Computed values

Pd2Ag5 (C2/m), neutral Pd vacancy, 28-atom cell, Ag-rich / HSE06 (remark: doubtful: it includes the strain energy of another functional's geometry) / ΔEf 0.72 eV
Sc2TeS (R3m), (11-20) surface, 5.6 Å film / v2-sregTM / density of states within about 0.2 eV of the Fermi energy 0.699 states/eV per atom
Ga₂S₂Te(0 1 0) slab (Cc), d_slab = 6.9 Å / HSEsol / theoretical energy band gap 1.94 eV
Ag₉In₂Ga (P4/mmm), neutral Inᵢ, 24-atom simulation cell, with respect to the elemental phases / SCAN+rVV10 (remark: doubtful: it includes the strain energy of another functional's geometry) / ΔEf 2.71 eV
titania-II (Pbcn), Ag(Ti), on 1 of 8 sublattice sites / r2SCAN / M_tot per cell 1 μ_B / highest spin magnetic moment among all atomic sites 0.348 μ_B
V₂Pd₈As (P-1) / optPBE-vdW / density of states within about 0.4 eV of the Fermi energy 0.841 states/eV per atom
Cu₂ZnGeTe₄ (I-42m), Nb(Ge), on 1 of 5 sublattice sites / r2SCAN+rVV10 (remark: doubtful: it includes the strain energy of another functional's geometry) / substitution energy E_sub 0.21 eV
CsAlTe3 (P21/c) / HSE06 / theoretical maximum bandgap in the neighbourhood of the Fermi energy 2.221 eV / theoretical highest occupied to lowest unoccupied eigenvalue gap 2.221 eV
SnSi₂GeSe₈ (C2) / LDA (remark: doubtful: it includes the strain energy of another functional's geometry) / mixing energy relative to SnGe₃Se₈ and SnSi₃Se₈ in the C2 structure -5.211 meV atom⁻¹
Mg₂Cd₂SeTe₃ (C2), neutral V(Te) (site 1 of 3), 32-atom simulation cell, with respect to the elemental phases / PET-OMat-S (machine-learned potential) / ΔEf 2.77 eV
In₂GaV₃C₃Ge₃, 2D slab / WC / density of states within about 0.4 eV of the Fermi energy 0.498 states/eV per atom
CrPt₅ (P4/mmm) / PBEsol / total magnetic moment per atom 0.07 μB/atom
CoNiIn₁₂ (I4/mmm) / MACE-MPA-0 (machine-learned potential) / formation energy from the elements 0.02 eV/atom
MgZn₂Te₃(1 0 0) slab (I-4m2), d_slab = 8.7 Å / MS0 / electron affinity χ 3.32 eV
In₆P₂AsSb₃ (Pm), neutral Sb(In) (site 6 of 6), 24-atom simulation cell, with respect to the elemental phases / HSE06 (remark: doubtful: it includes the strain energy of another functional's geometry) / ΔEf 1.76 eV
SrInAlGe₂(11-20) slab (P3m1), d_slab = 6.5 Å / HSE06 (remark: doubtful: it includes the strain energy of another functional's geometry) / γ_surf 0.72 J m⁻²